Simulation summary

DFT (PBEsol) predicts that FeNbTe2 (iron niobium telluride) [Pmna] has a formation energy of -0.34 eV per atom.
r²SCAN+rVV10 gives Pd5Te4 [I4/m] a formation energy of -0.33 eV per atom.
r²SCAN+rVV10 predicts that Cd3TeSe2 [Imm2] has a formation energy of -0.65 eV per atom.
DFT (PBEsol) predicts that Sc3Zr3NiSb2 (scandium zirconium nickel antimonide) [P-62m] has a formation energy of -0.62 eV per atom.
r²SCAN+rVV10 predicts that MoYSbO7 [P21/c] has a formation energy of -2.43 eV per atom.
r2SCAN meta-GGA gives intermetallic MoRh2Cu [P2/m] a formation energy of -0.17 eV per atom.
r2SCAN meta-GGA predicts that Ba2PF [C2/c] has a formation energy of -2.27 eV per atom.
r2SCAN meta-GGA predicts that ZnRb5GeBr3 [P-4m2] has a formation energy of -1.15 eV per atom.
r2SCAN meta-GGA predicts that InMo3F12 (indium molybdenum fluoride) [R-3m] has a formation energy of -2.63 eV per atom.
r²SCAN+rVV10 gives CaMnHf2Se6 (calcium manganese hafnium selenide) [C2/m] a formation energy of -1.54 eV per atom.
r²SCAN+U predicts that TiF2 [P-31m] has a formation energy of -3.25 eV per atom.
r2SCAN meta-GGA predicts that CuIrO2 [Pmmm] has a formation energy of -0.60 eV per atom.
r2SCAN meta-GGA gives intermetallic ZrW [P321] a formation energy of -0.08 eV per atom.
r2SCAN meta-GGA predicts that intermetallic MnFe2 [Cmcm] has a formation energy of 0.16 eV per atom.
r2SCAN meta-GGA gives Ta3Pt5Sb5 (tantalum platinum antimonide) [C2] a formation energy of -0.52 eV per atom.
r²SCAN+rVV10 predicts that La2FeRhTe6 [C2/m] has a formation energy of -1.02 eV per atom.
r²SCAN+rVV10 gives phosphenic fluoride [P212121] a formation energy of -2.36 eV per atom.
r²SCAN+rVV10 gives YCuAlP (yttrium copper aluminum phosphide) [R3m] a formation energy of -0.79 eV per atom.
r2SCAN meta-GGA gives ZrW2B6 (zirconium tungsten boride) [R-3m] a formation energy of -0.56 eV per atom.
r²SCAN+U predicts that wurtzite CoO [P63mc] has a formation energy of -1.23 eV per atom. Experimentally, CoO (Fm-3m) has a formation enthalpy of -237.9 kJ/mol, or -1.233 eV/atom.
r2SCAN meta-GGA predicts that Co3Ge (cobalt germanide) [Pm-3m] has a formation energy of 0.06 eV per atom.
r2SCAN meta-GGA gives BaFeTe3 [Aea2] a formation energy of -0.84 eV per atom.
r²SCAN+U predicts that InTiF4 (indium titanium fluoride) [C2/c] has a formation energy of -3.08 eV per atom.
r2SCAN meta-GGA gives PtBe2B2 (platinum beryllium boride) [Aea2] a formation energy of -0.17 eV per atom.
r²SCAN+rVV10 gives Li3AlH4 (lithium aluminum hydride) [P-3m1] (NM calculation) a formation energy of -0.34 eV per atom.
r2SCAN meta-GGA predicts that Hf6V2Ge [P1] has a formation energy of -0.18 eV per atom.
r2SCAN meta-GGA predicts that AgNbO4 (silver niobium oxide) [P1] has a formation energy of -1.66 eV per atom.
r²SCAN+rVV10 predicts that SnS3 [P21212] has a formation energy of -0.14 eV per atom.
r2SCAN meta-GGA predicts that intermetallic Ta3Ni2Ga [P2/m] has a formation energy of -0.33 eV per atom.
r2SCAN meta-GGA predicts that wurtz-stannite CdCu2SiS4 has a formation energy of -0.65 eV per atom.
r2SCAN meta-GGA predicts that CaMgRh2O5 (calcium magnesium rhodium oxide) [P63/mmc] has a formation energy of -1.68 eV per atom.
r2SCAN meta-GGA gives BaY2TiO6 [Cmc21] a formation energy of -3.53 eV per atom.